Computed values

compound	case	method	remark	result
bare a-InGaZnO$_4$ surface	C atom (bonded to 3 H and C; C-C 1.52 Å) of intact adsorbed AlMe2(OiPr), coverage 0.86 per nm²	r²SCAN+rVV10	one small patch, and a learned potential made the glass	r(C-H) 1.09 angstrom; vertical offset Δz from the highest non-H atom of the pre-adsorption surface 1.5 angstrom
hydroxylated monoclinic HfO$_2$ ($\bar{1}$11) facet with 2.3 terminal OH and 2.3 μ-OH groups per nm²	C atom (bonded to 2 H and 2 C; one of 2 alike) of intact adsorbed BuNH2, coverage 0.76 per nm²	r²SCAN+rVV10	-	r(C-H) 1.10 angstrom; carbon–carbon bond length 1.52 angstrom; vertical offset Δz from the highest non-H atom of the pre-adsorption surface 2.2 angstrom
clean (0001) surface of ruthenium	C atom (in C8H10O2Ru; bonded to 2 H, C and Ru; one of 2 alike) of the adsorbed product of the step Ru(dmbd)(CO)3 → Ru(dmbd)(CO)2* + CO* (dmbd = 2,3-dimethylbutadiene), coverage 0.99 per nm²	r²SCAN+rVV10	the product may have lower forms	r(C-H) 1.08 angstrom; carbon–carbon bond length 1.42 angstrom; r(C-Ru) 2.20 angstrom; vertical offset Δz from the highest non-H atom of the pre-adsorption surface 4.2 angstrom
dehydrated amorphous SiO$_2$ surface exposing strained silicon atoms and bearing 1.4 free OH groups per square nanometer	C atom (bonded to 2 H, C and P) of intact adsorbed BuPO3H2, coverage 0.69 per nm²	r²SCAN+rVV10	one small patch, and a learned potential made the glass; the surface is metastable, as it has a lower form; at best metastable, as a reacted form is lower	r(C-H) 1.09 angstrom; carbon–carbon bond length 1.54 angstrom; r(C-P) 1.76 angstrom; vertical offset Δz from the highest non-H atom of the pre-adsorption surface 1.9 angstrom
gaseous acetylacetone (enol) (Hacac)	C atom (bonded to H and 2 C), isolated molecule	r²SCAN+rVV10	-	r(C-H) 1.08 angstrom; shortest C-C bond distance 1.38 angstrom; largest bonded C–C distance 1.43 angstrom
gaseous isopropoxodimethylindium (InMe2(OiPr))	C atom (bonded to 3 H and C; one of 2 alike), isolated molecule	r²SCAN+rVV10	-	r(C-H) 1.09 angstrom; carbon–carbon bond length 1.52 angstrom
gaseous triethoxoaluminium (Al(OEt)3)	C atom (bonded to 3 H and C; one of 3 alike), isolated molecule	r²SCAN+rVV10	-	r(C-H) 1.09 angstrom; carbon–carbon bond length 1.52 angstrom
GaAs(110) slab with each top Ga terminated by a single OH and each top As by a single H	C atom (in C3H9Si; bonded to 3 H and Si; one of 3 alike) of the adsorbed product of the step O-H* + SiMe3(NMe2) → O-SiMe3* + HNMe2, coverage 0.74 per nm²	r²SCAN+rVV10	the surface is metastable, as it has a lower form; the product may have lower forms	r(C-H) 1.09 angstrom; r(C-Si) 1.87 angstrom; vertical offset Δz from the highest non-H atom of the pre-adsorption surface 2.0 angstrom
hydroxylated (0001) surface of α-Al$_2$O$_3$ with a bridging OH density of 15.3 nm⁻²	C atom (in C3H8HfN; bonded to 3 H and N) of the adsorbed product of the step O-H* + (O)2Hf(NEtMe)2* → (O)3Hf(NEtMe)* + HNEtMe (earlier: Hf(NEtMe)4 binds at O-H and loses NEtMe as HNEtMe, then the grafted group loses NEtMe as HNEtMe to another O-H), coverage 0.73 per nm²	r²SCAN+rVV10	the product may have lower forms	r(C-H) 1.10 angstrom; r(C-N) 1.45 angstrom; vertical offset Δz from the highest non-H atom of the pre-adsorption surface 3.5 angstrom
gaseous trichloro(methyl)silane (SiMeCl3)	C atom (bonded to 3 H and Si), isolated molecule	r²SCAN+rVV10	-	r(C-H) 1.09 angstrom; r(C-Si) 1.84 angstrom
hydroxylated m-ZrO$_2$($\bar{1}$11) slab with 4.5 bridge-bonded OH per nm² of surface	C atom (in C3H7Cl2Si; bonded to 3 H and C) of reacted Si(nPr)Cl3 (split into C3H7Cl2Si (on O and Zr) and Cl (on Zr)), coverage 0.75 per nm²	r²SCAN+rVV10	other products may be lower	r(C-H) 1.09 angstrom; carbon–carbon bond length 1.52 angstrom; vertical offset Δz from the highest non-H atom of the pre-adsorption surface 4.6 angstrom
Cl-covered Si(100)-p(2×1) with all dimers doubly occupied (one Cl per dimer Si)	C atom (in CH3; bonded to 3 H, and to Si of the surface) of reacted GaMe3 (split into C2H6ClGa (with Cl from the slab, with no bond to the surface) and CH3 (on Si)), coverage 0.85 per nm²	r²SCAN+rVV10	other products may be lower	r(C-H) 1.09 angstrom; r(C_ads–Si_surf) 1.88 angstrom; vertical offset Δz from the highest non-H atom of the pre-adsorption surface -0.1 angstrom